Calculated properties

At the r²SCAN+rVV10 level, an F atom (in F2N; bonded to N; one of 2 alike) of reacted NF3 (split into F2N (on Ge) and F (on Ge)) on Ge(100)-(2×1), with one H on each dimer atom (coverage 0.78 per nm²) (remark: other products may be lower) shows a bond distance R(F–N) of 1.43 Å and a Δz above the uppermost heavy atom of the adsorbate-free surface of 2.3 Å.

At the r²SCAN with a full core hole level, an O atom (neighbours Zn at 1.96 Å (which has 4 O), Zn at 1.97 Å (3 O), Zn at 2.05 Å (4 O), Zn at 2.09 Å (4 O); 2.95 Å from the defect) at an O vacancy (charge 0; the missing O was bonded to 2 Ga and 1 Zn; nearest metals Ga at 1.6 Å, Ga at 1.8 Å, Zn at 2.5 Å, Zn at 3.0 Å and Zn at 3.4 Å) in amorphous Ga-Zn-O with Ga:Zn = 1:5 (remark: such values missed their lab check; a learned potential made the glass) shows a chemical shift of the O K absorption edge onset vs. the same atom with the defect absent of -0.13 eV and an O K-edge XANES centroid shift (same atom, with defect minus without) of -0.01 eV.